DFT results

| Compound | System | Method | Remark | Quadrupole coupling eQVzz/h of ⁶⁷Zn [MHz] |
|---|---|---|---|---|
| ZnO | Si_Zn–Ag_Zn complex, charge +2, spin 1/2, about C1 symmetry, nucleus: Zn with 4 O at 1.96 to 1.98 Å, 3.1 Å from the atom with the most spin | PBEsol on HSE06 geometries | the sign means little, as η is near 1 | -4.84 |